Calculations on Li2SrSnSe4 [I-42m] with r2SCAN+rVV10 shifted to the HSE06 gap yield a refractive index extrapolated to infinite wavelength of 2.37, an ε∞ of 5.60, a n(589 nm) of 2.52, a long-wavelength Δn of 0.066, an optical birefringence at 589 nm of 0.089 and an absorption threshold for vertical transitions at α = 1 μm⁻¹ of 3.32 eV.
With r2SCAN+U shifted to the HSE06 gap, we obtain for Zr15VO32 [P1] a refractive index extrapolated to infinite wavelength of 2.09, an ε∞ of 4.37, a n(589 nm) of 2.13, a long-wavelength Δn of 0.066, an optical birefringence at 589 nm of 0.072 and an Abbe's number of 40.
Calculations on Ra2LaPaO6 [C2/m] with r2SCAN shifted to the HSE06 gap yield a refractive index extrapolated to infinite wavelength of 1.95, an ε∞ of 3.82, a n(589 nm) of 1.99, a long-wavelength Δn of 0.016, an optical birefringence at 589 nm of 0.017 and an Abbe's number of 44.
Calculations on C4H5N9Zn [P21/c] with r2SCAN+rVV10 shifted to the HSE06 gap yield a refractive index extrapolated to infinite wavelength of 1.66, an ε∞ of 2.77, a n(589 nm) of 1.68, a long-wavelength Δn of 0.054, an optical birefringence at 589 nm of 0.058 and an Abbe's number of 46.
With r2SCAN+rVV10 shifted to the HSE06 gap, we obtain for niobium oxytrifluoride [Immm] a refractive index extrapolated to infinite wavelength of 1.92, an ε∞ of 3.68, a n(589 nm) of 1.98, a long-wavelength Δn of 0.608, an optical birefringence at 589 nm of 0.709 and an Abbe's number of 19.
Calculations on Rb5NbS4Cl2 [Amm2] with r2SCAN+rVV10 shifted to the HSE06 gap yield a refractive index extrapolated to infinite wavelength of 1.84, an ε∞ of 3.38, a n(589 nm) of 1.92, a long-wavelength Δn of 0.011, an optical birefringence at 589 nm of 0.011 and an Abbe's number of 13.
Calculations on Cs5Ga3Se7 [C2/m] with r2SCAN+rVV10 shifted to the HSE06 gap yield a refractive index extrapolated to infinite wavelength of 2.07, an ε∞ of 4.30, a n(589 nm) of 2.16, a long-wavelength Δn of 0.103, an optical birefringence at 589 nm of 0.116 and an Abbe's number of 16.
With r2SCAN shifted to the HSE06 gap, we obtain for BaOsO5 [Imm2] a refractive index extrapolated to infinite wavelength of 2.08, an ε∞ of 4.34, a n(589 nm) of 2.21, a long-wavelength Δn of 0.280, an optical birefringence at 589 nm of 0.372 and an absorption threshold for vertical transitions at α = 1 μm⁻¹ of 2.81 eV.